{"compound": "monoclinic RhBi₂", "space_group": "P2₁/c", "method": "r2SCAN meta-GGA", "calculated bandgap energy [eV]": 0.00, "lab value": "RhBi2 (phase not stated): band gap 0 eV (a metal, no gap)"}
{"compound": "monoclinic MgGa₂O(BO₃)₂", "space_group": "C2", "method": "HSE06 hybrid DFT", "calculated bandgap energy [eV]": 5.67}
{"compound": "Ag(NH3)Br", "space_group": "P21/m", "method": "r²SCAN+rVV10", "calculated bandgap energy [eV]": 2.67}
{"compound": "orthorhombic Au₂SiS₄", "space_group": "I222", "method": "HSE06 hybrid DFT", "calculated bandgap energy [eV]": 1.43}
{"compound": "monoclinic LiTlGeCl₄", "space_group": "Cc", "method": "r2SCAN meta-GGA", "calculated bandgap energy [eV]": 3.61}
{"compound": "(S2Cl3)2(SO4)", "space_group": "C2", "method": "r²SCAN+D4", "calculated bandgap energy [eV]": 2.25}
{"compound": "tetragonal Rb₂BeCo₂S₄", "space_group": "P4₂/nnm", "method": "r2SCAN meta-GGA", "calculated bandgap energy [eV]": 1.03}
{"compound": "Cs4BiH", "space_group": "Cmc21", "method": "HSE06 hybrid DFT", "calculated bandgap energy [eV]": 1.09}